DFT results

Task: estimate the r2SCAN+rVV10 result for the (001) face of Cu₁₅Cd₈TiSn₈Te₁₆S₁₆ [P1].
Answer: surface energy γ 0.53 J m⁻²

Task: estimate the r2SCAN result for the (10-17) surface of Hf3MnFe8 [R3m].
Answer: surface energy γ 2.57 J m⁻²

Task: estimate the r2SCAN result for the (211) face of Al₂Sn(BO₃)₂F₂ [I4₁/amd].
Answer: surface energy γ 0.92 J m⁻²

Task: estimate the r2SCAN result for the (101) face of Ga₁₅Sn₈NbO₃₂ [P1].
Answer: surface energy γ 0.57 J m⁻²

Q: What does r2SCAN give for the (10-11) face of NaCaYF₆ [P3]?
A: The surface energy γ is 0.75 J m⁻².

Task: estimate the r2SCAN result for the (211) surface of CdPo [F-43m].
Answer: surface energy γ 0.30 J m⁻²

Q: What does r2SCAN give for the (111) face of Bi₂GaO₅ [C2/c] (remark: perhaps lowered by a distortion)?
A: The surface energy γ is 0.54 J m⁻².

Task: estimate the r2SCAN result for the (001) face of EuGd₂BeO₅ [P2₁/c] (remark: may be polar).
Answer: surface energy γ 1.23 J m⁻²

Q: What does r2SCAN give for the (11-20) face of YCo₃Ni₂ [P6/mmm]?
A: The surface energy γ is 2.01 J m⁻².

Q: What does r2SCAN give for the (001) face of Ag₂MgSnS₄ [I-42m]?
A: The surface energy γ is 0.32 J m⁻².

Q: What does r2SCAN give for the (310) face of Th₂MgGe₂ [P4/mbm]?
A: The surface energy γ is 1.07 J m⁻².

Task: estimate the r2SCAN+rVV10 result for the (101) face of TaV₃C₂ [Imma].
Answer: surface energy γ 3.24 J m⁻²

Q: What does r2SCAN give for the (100) face of Pd₄GaGe [Pnma]?
A: The surface energy γ is 1.43 J m⁻².

Q: What does r2SCAN give for the (001) surface of BaLaCuO2(BO3) [P4bm] (remark: may be polar)?
A: The surface energy γ is 0.92 J m⁻².

Q: What does r2SCAN give for the (121) face of Co₄Ni [I4/m]?
A: The surface energy γ is 2.27 J m⁻².

Q: What does r2SCAN give for the (102) face of AgMg₂GaTe₄ [I-4]?
A: The surface energy γ is 0.33 J m⁻².

Q: What does r2SCAN give for the (010) face of Mg₄TiN₄ [P-1]?
A: The surface energy γ is 1.62 J m⁻².

Task: estimate the r2SCAN result for the (20-21) face of Sc₂RuAl₃ [P6₃/mmc].
Answer: surface energy γ 1.73 J m⁻²

Task: estimate the r2SCAN+rVV10 result for the (20-21) face of NiAs-type PdSb.
Answer: surface energy γ 1.00 J m⁻²

Q: What does r2SCAN give for the (11-2) face of TaV₅C₄ [C2/m]?
A: The surface energy γ is 2.06 J m⁻².

Task: estimate the r2SCAN result for the (103) face of AgMgGaTe₃ [I-42d].
Answer: surface energy γ 0.35 J m⁻²

Q: What does r2SCAN give for the (010) surface of Sc5Se2 [C2/c]?
A: The surface energy γ is 1.13 J m⁻².

Q: What does r2SCAN+rVV10 give for the (010) face of KAg₂Te₂ [P2₁/m]?
A: The surface energy γ is 0.39 J m⁻².

Task: estimate the r2SCAN result for the (100) face of Ni₃Al₁₅Ge₄ [Im-3m] (spin-unpolarized).
Answer: surface energy γ 1.25 J m⁻²

Task: estimate the r2SCAN result for the (213) surface of Nb5Si3 [I4/mcm].
Answer: surface energy γ 2.37 J m⁻²

Q: What does r2SCAN give for the (10-10) face of ScCuSi [P-62m]?
A: The surface energy γ is 1.90 J m⁻².

Q: What does r2SCAN give for the (110) face of L12 LuPt₃ [Pm-3m]?
A: The surface energy γ is 2.04 J m⁻².

Q: What does r2SCAN give for the (11-22) face of Mn₁₀Si₃Sb₃ [P-62m]?
A: The surface energy γ is 0.71 J m⁻².

Task: estimate the r2SCAN result for the (105) face of NdAlGe [I4₁md].
Answer: surface energy γ 1.08 J m⁻²

Task: estimate the r2SCAN result for the (021) surface of AgSn2As3 [Cc].
Answer: surface energy γ 0.48 J m⁻²

Q: What does r2SCAN give for the (112) surface of GeSiS4 [I-4]?
A: The surface energy γ is 0.61 J m⁻².

Q: What does r2SCAN give for the (110) face of LiPd₂Ag₃ [P4/mmm]?
A: The surface energy γ is 1.13 J m⁻².